DFT results

With HSE06 hybrid DFT, we obtain for monoclinic Sn7Ge6Pb3 (space group Pm, #6) a mean atomic volume of 31 Å^3/atom.
With DFT (PBEsol), we obtain for cubic TiPtSi (space group F-43m, #216) (+0.5% (001) biaxial strain) a mean atomic volume of 17 Å^3/atom.